Formula & Case & Theory & Remark & Result \\
\hline
AlP (F-43m) with Mg on 6.25% of the Al sites (1.5×10²¹ cm⁻³) & periodic array of neutral dopants, at the undoped r2SCAN lattice & r²SCAN & not checked against measurements & spin-orbit correction to the Fermi level's depth below the valence band maximum of the undoped host with rigid bands at the same hole density 0.019 eV \\
amorphous HfO2 with 6.7 F per nm² & Cl atom (bonded to Hf, and to Hf of the surface) of intact adsorbed HfCl4, coverage 0.84 per nm² & r2SCAN on r2SCAN+rVV10 geometries & one small patch, and a learned potential made the glass; the surface is metastable, as it has a lower form; a bond of the surface opens & Bader charge on Cl in the ground state -0.67 e; Bader charge of Cl with the core hole (hole charge included) 0.04 e; increase in the adsorbate's Bader electron population with the core hole (an overestimate of the charge transfer) 0.16 \\
(0001) slab in vacuum with 6 cation layers cleaved from bulk wurtzite ZnO (space group P6_3mc) & 2×2 cell (36 Å²), adsorbed ion pairs at 1 per cell, F⁻ on the positive face, H⁺ on the negative face & r2SCAN+rVV10 & not checked against measurements & ⟨M–O⟩ bond length of 3-coordinated O at the negative polar (P⁻) termination 1.87 Å; average Bader charge of O bonded to 3 cations at the negative polar face -1.23 e; average M–(μ_3-OH) bond length at the P− surface 2.03 Å; average Bader charge of OH coordinated to 3 cations on the negatively polarized surface -0.63 e \\
electron-induced charge-separating dissociation of the isolated Co(CO)(NO)(pyridine) complex into Co(CO)(NO)⁻ and pyridine⁺, with the electron scattered & py: pyridine & B2GP-PLYP-D3(BJ)//ωB97X-D3(BJ) & not checked against measurements & 0 K thermochemical threshold energy 8.61 eV \\